DFT results

| Crystal | Space group | Functional | Unscreened plasma energy of free electrons [eV] | Least unscreened plasma energy over polarisations [eV] | Lowest plasmon [eV] | Plasmonic quality −ε1/ε2 at 633 nm | Sunlight absorbed by an opaque piece [%] | Daylight through a 10 nm film [%] |
|---|---|---|---|---|---|---|---|---|
| Sr3Pd4Si2 | C2/m | r²SCAN | 3.20 | 1.68 | 11.03 | 0.17 | 46 | 41 |
| trigonal Hf<sub>3</sub>ZrC<sub>2</sub>Sb<sub>2</sub> | P3m1, no. 156 | r²SCAN | 4.98 | 3.79 | 18.76 | 0.24 | 43 | 32 |